1. clean In0.5Ga0.5As(110) surface, etch step *GaF + HF(g) → *GaF-F + H (on 1 As) (HF splitting its H-F bond; once the site has reacted with 1 HF), periodic slab with a lateral area of 1.46 nm²: rev-vdW-DF2//r²SCAN+rVV10 (remark: not checked against measurements; the alloy is an ordered stand-in) E_ads = E(surface + reactant) − E(surface) − E(reactant) -0.95 eV, product energy relative to the separated reactants -0.19 eV
2. HfZrO4 (space group Pc), Sb on Hf's site, net spin 1 μB at charge -4 and 0 μB at charge -5: HISS (remark: one charge is never the lowest (negative U); the same atoms are lower as another defect; an unsure charge correction) offset ΔQ of the potential energy curve minima for charge states -4 and -5 5.22 amu^½ Å, largest single-atom relaxation between charge states -4 and -5 0.54 Å
3. wurtzite AlN, Cr dopant on an Al site (CrAl), charge -2, spin 5/2, about C3v symmetry, nucleus: Al with 4 N at 1.87 to 1.90 Å, 5.3 Å from the atom with the most spin, mean of 6 alike: r²SCAN on HSE06 geometries (remark: the isotropic part lacks core polarization) ²⁷Al isotropic hyperfine coupling constant 1.70 MHz, b(²⁷Al) = (A_∥ − A_iso)/2 0.18 MHz
4. Si(100)-(2×1), with one Br on each dimer atom, etch step (*Si)2(*SiBr)SiBr + Cl(g) → (*Si)2SiBrCl + *SiBr• (Cl• breaking the Si-Si dimer bond), 1.18 nm² cell: transition-state theory on RPBE//r²SCAN+rVV10 (remark: r2SCAN+rVV10 missed its lab check on barriers; a barrierless path may exist; semilocal DFT tends to lower or remove radicals' barriers; without the halogen atom's spin-orbit coupling) log10 of the rate per empty site in s⁻¹ for gas-phase reactant at 1 Torr crossing the barrier at 25 °C -2.7, log10 of the rate per empty site in s⁻¹ for gas-phase reactant at 1 Torr crossing the barrier at 250 °C 0.3, log10 of the rate per empty site in s⁻¹ for gas-phase reactant at 1 Torr crossing the barrier at 600 °C 2.0
5. slab of Ge(110) whose top-layer atoms are each capped with one H, etch step (*Ge)(*GeH)2Ge• + C2F6(g) → (*Ge)(*GeH)2GeF + CF3(CF2)(g) (the dangling bond taking F from C2F6), periodic slab with a lateral area of 1.36 nm²: r²SCAN+rVV10 vibrational zero-point correction to ΔE‡ with respect to the pre-reaction adsorption complex -0.08 eV, ZPE correction to the transition-state energy relative to the separated reactants -0.07 eV, ZPE correction to E_ads (before reaction) 0.01 eV, ZPE correction to the reaction energy (separated reactants → separated products) -0.07 eV
6. MoSi2 (space group I4/mmm), Mo_Si antisite paired with an Si interstitial, most stable of the geometries considered: r²SCAN + dilute-defect thermodynamics (remark: not checked against measurements; may not be converged with the cell's size) effective formation energy at 300 °C in the stoichiometric crystal 8.89 eV, apparent activation energy of defect formation at 300 °C for a 0.2 at.% Mo excess 5.35 eV, apparent activation energy of defect formation at 300 °C for a 0.2 at.% Si excess 11.28 eV
7. free-standing (100) film of 6 cation layers cut from body-centred tetragonal (P42/mnm) ZnO, indexed using lattice parameters 5.5, 5.5 and 3.3 Å, 2×1 simulation cell, 2 H2O per 36 Å² added to each of the two surfaces: one-shot HSE06 on r²SCAN+rVV10 orbitals and geometries (remark: this method missed its lab check; sensitive to the arrangement of H; the k-mesh can miss a band edge) depth of the bulk valence band maximum below the average of the two surface vacuum levels 6.74 eV
8. a-InGaZnO4 (6.9 OH/nm²), band of the skeletal bend at SiH2 bonded to N and O (mixed with the skeletal bend at C bonded to three C and N; rock of CH3 bonded to C; one mode per cell) at the reacting site before the step O-H* + O-SiH2(NHtBu)* → (O)2SiH2* + tBuNH2 (earlier: SiH2(NHtBu)2 binds at O-H and loses NHtBu as tBuNH2), lateral cell size 1.2 nm²: r²SCAN+rVV10 (remark: such values missed their lab check in r2SCAN+rVV10; one small patch, and a learned potential made the glass) harmonic frequency ω 506 cm^-1, harmonic frequency ω of the deuterated analog (D for H) 445 cm^-1
9. β-phase Si3N4 (0001) surface with areal densities of 6.0 NH2/nm² and 6.0 NH/nm², band of the N-H stretch of weakly hydrogen-bonded NH bonded to two Si (3 modes per cell) at the reacting site before the step N-H* + HfI4 → N-HfI3* + HI, lateral cell size 1.5 nm²: r²SCAN+rVV10 mean bond distance of the stretching bonds 1.021 Å, longitudinal Cartesian force constant between the bonded atoms 38.1 eV/Å², H-bond length d(H···N) 2.24 Å
10. 2L WGe2N4 (parallel, AbBcBbA BcCaCcB), site order: bottom to top, uppercase = anion: rev-vdW-DF2 (remark: not checked against measurements) theoretical electronic band gap 1.15 eV
11. reaction Cu(Me-amd)* → Cu(CH3NC(CH3)NCH2)* + H* on Al-terminated θ-CuAl2(001) precovered with 21.9 Cu per nm², 1.46 nm² cell, Me-amd: N,N'-dimethylacetamidinate: rev-vdW-DF2 (remark: this method missed its lab check on clean surfaces' barriers; the surface itself rearranges; the layer rearranges into a lower form than its reference; an adsorbed state may be short-lived; the layer has a lower arrangement that the search missed; counts from the reactant's rearranged layer; the top may be too high, as its layer is in a higher form than the reactant's; the layer is metastable) E_a from the adsorbed reactant 1.39 eV
12. reaction Rh(CH2CHCH2)3(g) + AlH(CH3)2(g) → RhAl(s) + 11/3 CH3CHCH2(g): ωB97M(2) with measured sublimation enthalpies and rev-vdW-DF2's formation energy of the solid (remark: the same calculation in ωB97M-V missed its lab check) 298 K reaction enthalpy -3.69 eV
13. gaseous Mo(CO)5(NMe3)⁻, doublet, in loosely held pieces, anion of: pentacarbonyl(trimethylamine)molybdenum: ωB97X-D3(BJ) stockholder (Hirshfeld) charge on Mo 0.14 e, unpaired spin population on molybdenum from Hirshfeld analysis 0.28
14. substitutional Rh at a lattice site 2.2 Å below the stepped Ir(211) surface: r²SCAN+rVV10 on rescaled rev-vdW-DF2 geometries (remark: the same calculation in rev-vdW-DF2 missed its lab check on pure metals) Rh_Ir defect formation energy with chemical potentials from solid Rh and solid Ir -0.14 eV, segregation energy relative to the equivalent site 4.6 Å below the surface (negative if this site is favored) -0.06 eV
15. H-covered Ru(0001) (θ = 1 ML, fcc sites), F atom (bonded to C; one of 3 alike) of intact adsorbed CF3, at a coverage of 0.99/nm²: RPBE ΔSCF on r²SCAN+rVV10 geometries (remark: not checked against measurements; at best metastable, as a reacted form is lower) F 1s binding energy shift relative to F bonded to H in gas-phase HF (work function of the adsorbate-free surface added) -3.52 eV
16. Rh(hfac)(CO)2 adsorbed on Rh(111) precovered with 7.6 O per nm², 1.57 nm² cell, hfac: hexafluoroacetylacetonate: rev-vdW-DF2 (remark: the layer rearranges into a higher form than its reference, and a lower one may exist; the layer has a lower arrangement that the search missed; the search may have missed a lower arrangement of the layer) longest C–F bond in the adsorbed species 1.36 Å
17. F diffusion into the Si-terminated ZrSi2(021) surface, axes c < a < b, weakest-bound atom of a 9.8 F atoms/nm² adlayer (6 per cell), others kept on the surface, from its most stable surface site to its most stable site within 2.58 Å below the surface: RPBE + harmonic transition-state theory on rescaled rev-vdW-DF2 geometries and vibrations (remark: not checked against measurements; a whole plane shifted sideways, so it may depend on the slab's size; the saddle leads to a state with another adatom moved) log₁₀(k/s⁻¹) at 200 °C -29.9, log₁₀(k/s⁻¹) at 300 °C -22.5, log₁₀(k/s⁻¹) at 400 °C -17.3
18. single Na adatom on the Cu(110) surface: r²SCAN+rVV10 (remark: this method missed its lab check on barriers) hopping barrier along the easiest diffusion direction 0.046 eV, second-lowest directional hopping barrier for surface diffusion 0.400 eV, exchange diffusion barrier with a surface atom 0.784 eV
19. InP (space group F-43m), cleavage along the (100) plane, cleavage between adjacent P and In planes spaced 1.48 Å apart: r²SCAN+rVV10 on r²SCAN geometries (remark: not checked against measurements) peak cohesive stress in unrelaxed cleavage, approximated by the stress at r2SCAN's peak-stress opening 24.6 GPa
20. near-interfacial (V_O + N) defect in the a-Al2O3/bixbyite In2O3(001) heterostructure, depth into In2O3 (bixbyite) from interface 1: 2.4 Å: TASK (remark: one site in one model; the defect moves or rebonds away from this site; includes a wider rearrangement of the stack; an unsure charge correction; the same calculation in HSE06 missed its lab check) +4/0 thermodynamic transition level with respect to the VBM of bixbyite In2O3 0.84 eV
21. CHF3 adsorbed on bare monoclinic HfO2(001), coverage 0.95 per nm², intact: rev-vdW-DF2//r²SCAN+rVV10 (remark: not checked against measurements; the surface is metastable, as it has a lower form; a bond of the surface opens) adsorption energy, negative when adsorption is favourable -0.42 eV
22. dissociation of SiClI2* into SiI2* and Cl* on the Si-terminated HfSi(210) surface (lattice parameters b < c < a): RPBE//rev-vdW-DF2 (remark: only an estimate, as no saddle converged) E_a from the adsorbed reactant 0.19 eV
23. CH3CH(CH3)NC(CH2)NCH(CH3)CH3(ads) → CH3CH(CH3)NC(CH)NCH(CH3)CH3(ads) + H(ads) on CoSi2(110) with mixed Co/Si termination: harmonic transition-state theory on optB88-vdW//rev-vdW-DF2 (remark: the same calculation in rev-vdW-DF2 missed its lab check on barriers) log10 of the forward rate constant in s⁻¹ at 200 °C 6.3, log10 of the forward rate constant in s⁻¹ at 300 °C 7.5, log10 of the forward rate constant in s⁻¹ at 400 °C 8.4, base-10 logarithm of the per-site reverse rate constant in s⁻¹ at 300 °C and unit coverages 6.2
24. V_O in a-In-Mg-Zn-O (In:Mg:Zn = 3:1:2), E_F − E_CBM = 0, Δμ = 0 with respect to ½O2: HISS (remark: a learned potential made the glass; not checked against measurements; some of its traps are shallow in r2SCAN, and may ionise in a larger cell) formation energy standard deviation among defect sites, charge 0 0.48 eV